Calculated properties

Calculations on an isolated slab with 8 metal-atom layers built from bulk P21/c Hf₀.₅Zr₀.₅O₂ in the (1̄01) orientation (clean slab, biaxial strain ε = +3%, Hf planes alternating with Zr planes) with r2SCAN+rVV10 (remark: not checked against measurements) yield an in-plane stress along the cell's 5.37 Å edge (of the equally strained bulk crystal, positive if tensile) of 11.93 GPa, an in-plane stress perpendicular to the cell's 5.37 Å edge (of the equally strained bulk crystal, positive if tensile) of 10.41 GPa, an in-plane shear stress magnitude along the cell's 5.37 Å edge (of the equally strained bulk crystal) of 0.02 GPa, a surface stress along the cell's 5.37 Å edge (positive if tensile) of -4.70 N/m, a surface stress perpendicular to the cell's 5.37 Å edge (positive if tensile) of 1.33 N/m and a magnitude of the shear surface stress along the cell's 5.37 Å edge of 0.02 N/m.